We ran transition-state theory on rev-vdW-DF2//r2SCAN+rVV10 on trimethylindium adsorbed on a full inhibitor layer of butanethiol (bound by BuSH → C4H9S* + ½ H2; 5.6 per nm²) on clean TiN(100) (1.78 nm² cell, gas at 10 Pa) (remark: not checked against measurements; its electronic state is in doubt; the reference layer relaxed to a lower form; with estimated vibrations) and found that its log10(equilibrium coverage) of the molecularly adsorbed species at 250 °C, as a fraction of sites and with reactions neglected is -9.9. When H2 adsorbed on a full inhibitor layer of butylphosphonic acid (bound by BuPO3H2 + H* → PC4H10O3* + H2; 5.1 per nm²) on Si(100)-(2×1), with one H on each dimer atom (1.18 nm² cell, gas at 10 Pa) is calculated with transition-state theory on HSE06-D3(BJ)//r2SCAN+rVV10 (remark: r2SCAN+rVV10 missed its lab check on layers' densities and losses), the log10(equilibrium coverage) of the molecularly adsorbed species at 250 °C, as a fraction of sites and with reactions neglected is -7.0. We ran transition-state theory on r2SCAN+rVV10 on HfCl4 adsorbed on a full inhibitor layer of FC6H4NH2 (bound by FC6H4NH2 + OH* → C6H5NF* + H2O; 3.3 per nm²), less one molecule per cell, on non-crystalline HfO2 with 6.7 surface OH groups per square nanometer (1.19 nm² cell, gas at 10 Pa) (remark: not checked against measurements; one patch of a glass that a learned potential made; with estimated vibrations) and found that its log10(equilibrium coverage) of the molecularly adsorbed species at 250 °C, as a fraction of sites and with reactions neglected is 0.0. We ran transition-state theory on optB88-vdW//r2SCAN+rVV10 on MoOF4 adsorbed on a full inhibitor layer of aniline (bound by aniline → C6H6N* + ½ H2; 2.7 per nm²) on bare W(110) (1.48 nm² cell, gas at 10 Pa) (remark: not checked against measurements; the inhibitors move aside, over an unknown barrier; with estimated vibrations) and found that its log10(equilibrium coverage) of the molecularly adsorbed species at 400 °C, as a fraction of sites and with reactions neglected is 0.0. We ran transition-state theory on r2SCAN+rVV10 on (tert-butylimido)tris(dimethylamido)tantalum adsorbed on a full inhibitor layer of butanethiol (bound by BuSH → C4H9S* + ½ H2; 6.1 per nm²), less one molecule per cell, on clean Cu(111) surface (1.48 nm² cell, gas at 10 Pa) (remark: not checked against measurements; with estimated vibrations) and found that its log10(equilibrium coverage) of the molecularly adsorbed species at 250 °C, as a fraction of sites and with reactions neglected is -10.4. We ran transition-state theory on optB88-vdW//r2SCAN+rVV10 on tricarbonyl(trimethylenemethane)ruthenium adsorbed on a full inhibitor layer of 1,2-ethanedithiol (bound by ethanedithiol + NH2* → C2H5S2* + NH3; 3.4 per nm²) on amorphous Si3N4 surface with 4.3 NH2 nm⁻² and 4.3 NH nm⁻² (1.16 nm² cell, gas at 10 Pa) (remark: not checked against measurements; one patch of a glass that a learned potential made; the reference layer relaxed to a lower form; the slab has a lower form; with estimated vibrations) and found that its log10(equilibrium coverage) of the molecularly adsorbed species at 250 °C, as a fraction of sites and with reactions neglected is -8.0. When tetrakis(dimethylamido)hafnium adsorbed on a full inhibitor layer of (dimethylamino)trimethylsilane (bound by SiMe3(NMe2) + H* → SiC3H9* + C2H7N; 3.3 per nm²), less one molecule per cell, on Si0.5Ge0.5(100), with OH on each dimer's Si and H on its Ge, on alternate sides of the row (1.22 nm² cell, gas at 10 Pa) is calculated with transition-state theory on ωB97M-V//r2SCAN+rVV10 (remark: not checked against measurements; one random arrangement of the alloy; with estimated vibrations), the log10(equilibrium coverage) of the molecularly adsorbed species at 250 °C, as a fraction of sites and with reactions neglected is -6.8. We ran transition-state theory on optB88-vdW//r2SCAN+rVV10 on bis(acetylacetonato)dioxomolybdenum adsorbed on a full inhibitor layer of acetylacetone (enol) (bound by Hacac + OH* → C5H7O2* + H2O; 3.6 per nm²) on non-crystalline Al2O3 with 7.2 surface OH groups per square nanometer (1.11 nm² cell, gas at 10 Pa) (remark: not checked against measurements; crowded by its periodic images; one patch of a glass that a learned potential made; the slab has a lower form; with estimated vibrations) and found that its log10(equilibrium coverage) of the molecularly adsorbed species at 250 °C, as a fraction of sites and with reactions neglected is -5.4. We ran transition-state theory on r2SCAN+rVV10 on (tert-butylimido)tris(dimethylamido)tantalum adsorbed on a full inhibitor layer of (dimethylamino)trimethylsilane (bound by SiMe3(NMe2) → SiC5H14N* + ½ H2; 1.9 per nm²) on clean Ru(0001) surface (1.57 nm² cell, gas at 10 Pa) (remark: not checked against measurements; with estimated vibrations) and found that its log10(equilibrium coverage) of the molecularly adsorbed species at 250 °C, as a fraction of sites and with reactions neglected is -9.4. When tricarbonyl(trimethylenemethane)ruthenium adsorbed on a full inhibitor layer of 3-hexyne (bound by hexyne + H* → C6H11*; 2.8 per nm²) on Co native oxide surface model: wurtzite CoO(0001), 5.7 OH/nm², all bridging (1.40 nm² cell, gas at 10 Pa) is calculated with transition-state theory on rev-vdW-DF2//r2SCAN+rVV10 (remark: not checked against measurements; this method nearly closes the oxide's gap; with estimated vibrations), the log10(equilibrium coverage) of the molecularly adsorbed species at 250 °C, as a fraction of sites and with reactions neglected is -11.4. We ran transition-state theory on rev-vdW-DF2//r2SCAN+rVV10 on tricarbonyl(cycloheptatriene)molybdenum adsorbed on a full inhibitor layer of acetic acid (bound by AcOH → C2H3O* + O* + ½ H2; 3.9 per nm²) on clean Mo(110) surface (1.54 nm² cell, gas at 10 Pa) (remark: not checked against measurements; with estimated vibrations) and found that its log10(equilibrium coverage) of the molecularly adsorbed species at 250 °C, as a fraction of sites and with reactions neglected is -8.5. We ran transition-state theory on ωB97M-V//r2SCAN+rVV10 on bis(cyclopentadienyl)ruthenium adsorbed on amorphous Si2N2O with 1.7 NH2, 3.4 OH and 3.4 NH per nm² (1.18 nm² cell, gas at 10 Pa) (remark: not checked against measurements; one patch of a glass that a learned potential made; the slab has a lower form) and found that its log10(equilibrium coverage) of the molecularly adsorbed species at 250 °C, as a fraction of sites and with reactions neglected is -5.1. When MoCl5 adsorbed on a full inhibitor layer of (dimethylamino)trimethylsilane (bound by SiMe3(NMe2) + H* → SiC3H9* + C2H7N; 2.5 per nm²), less one molecule per cell, on hydroxylated α-cristobalite SiO2(101) (4.9 single silanols/nm²) (1.63 nm² cell, gas at 10 Pa) is calculated with transition-state theory on optB88-vdW//r2SCAN+rVV10 (remark: not checked against measurements; with estimated vibrations), the log10(equilibrium coverage) of the molecularly adsorbed species at 400 °C, as a fraction of sites and with reactions neglected is -6.2. We ran transition-state theory on r2SCAN+rVV10 on bis(cyclopentadienyl)ruthenium adsorbed on ZnO(0001) (wurtzite, hydroxylated, bridging OH 5.6/nm²) (1.08 nm² cell, gas at 10 Pa) (remark: not checked against measurements; the polar slab has an unscreened field) and found that its log10(equilibrium coverage) of the molecularly adsorbed species at 250 °C, as a fraction of sites and with reactions neglected is -5.1. When HfCl4 adsorbed on a full inhibitor layer of pyridine (bound by pyridine → C5H4N* + ½ H2; 5.2 per nm²), less one molecule per cell, on bare cubic TaN(100), distorted (1.54 nm² cell, gas at 10 Pa) is calculated with transition-state theory on optB88-vdW//r2SCAN+rVV10 (remark: not checked against measurements; its electronic state is in doubt; the ideal slab's distortion is peculiar to this cell; with estimated vibrations), the log10(equilibrium coverage) of the molecularly adsorbed species at 250 °C, as a fraction of sites and with reactions neglected is 0.0. When MoCl5 adsorbed on a full inhibitor layer of pyridine (bound by pyridine → C5H4N* + H*; 2.0 per nm²), less one molecule per cell, on amorphous MoO3 with 4.1 OH per nm² (a model of molybdenum's native oxide) (1.46 nm² cell, gas at 10 Pa) is calculated with transition-state theory on optB88-vdW//r2SCAN+rVV10 (remark: not checked against measurements; its electronic state is in doubt; one patch of a glass that a learned potential made; with estimated vibrations), the log10(equilibrium coverage) of the molecularly adsorbed species at 400 °C, as a fraction of sites and with reactions neglected is -0.4. When H2 adsorbed on a-Ta2O5 with 4.7 OH nm⁻², bearing O-Ru(C5H5)(CO)2* from O-H* + CpRu(CO)2Et → O-Ru(C5H5)(CO)2* + C2H6 (1.27 nm² cell, gas at 10 Pa) is calculated with transition-state theory on rev-vdW-DF2//r2SCAN+rVV10 (remark: not checked against measurements; one patch of a glass that a learned potential made; the slab has a lower form), the log10(equilibrium coverage) of the molecularly adsorbed species at 250 °C, as a fraction of sites and with reactions neglected is -8.0. When HfCl4 adsorbed on a full inhibitor layer of aniline (bound by aniline + OH* → C6H6N* + H2O; 3.3 per nm²), less one molecule per cell, on hydroxylated (0001) surface of hexagonal La2O3 with 10.0 OH groups per nm² (1.20 nm² cell, gas at 10 Pa) is calculated with transition-state theory on HSE06-D3(BJ)//r2SCAN+rVV10 (remark: not checked against measurements; the slab has a lower form; the surface has many forms, and lower ones may exist; with estimated vibrations), the log10(equilibrium coverage) of the molecularly adsorbed species at 250 °C, as a fraction of sites and with reactions neglected is 0.0. We ran transition-state theory on rev-vdW-DF2//r2SCAN+rVV10 on tetrakis(dimethylamido)hafnium adsorbed on bare Rh(111) (0.99 nm² cell, gas at 10 Pa) (remark: this method missed its lab check on desorption; crowded by its periodic images; its electronic state is in doubt; r2SCAN+rVV10's magnetism here may be an artefact) and found that its log10(equilibrium coverage) of the molecularly adsorbed species at 250 °C, as a fraction of sites and with reactions neglected is 0.0. We ran transition-state theory on ωB97M-V//r2SCAN+rVV10 on H2 adsorbed on amorphous WO3 with 4.1 OH per nm² (a model of tungsten's native oxide), carrying the product of O-H* + Ru(dmbd)(CO)3 → O-Ru(CO)3(dmbd·H)* (1.46 nm² cell, gas at 10 Pa) (remark: not checked against measurements; one patch of a glass that a learned potential made) and found that its log10(equilibrium coverage) of the molecularly adsorbed species at 250 °C, as a fraction of sites and with reactions neglected is -7.7. We ran transition-state theory on r2SCAN+rVV10 on MoO2Cl2 adsorbed on a full inhibitor layer of (dimethylamino)trimethylsilane (bound by SiMe3(NMe2) → SiC5H14N* + H*; 2.7 per nm²), less one molecule per cell, on bare CoSi2(111), ending in a Si-Co-Si trilayer (1.10 nm² cell, gas at 10 Pa) (remark: not checked against measurements; with estimated vibrations) and found that its log10(equilibrium coverage) of the molecularly adsorbed species at 400 °C, as a fraction of sites and with reactions neglected is 0.0. When H2 adsorbed on AlN(0001), with NH2 on three in four of the top Al atoms and NH3 on the rest, carrying the product of Mo(cht)(CO)3 → Mo(cht)(CO)2* + CO (1.00 nm² cell, gas at 10 Pa) is calculated with transition-state theory on rev-vdW-DF2//r2SCAN+rVV10 (remark: not checked against measurements; the polar slab has an unscreened field), the log10(equilibrium coverage) of the molecularly adsorbed species at 250 °C, as a fraction of sites and with reactions neglected is -7.2.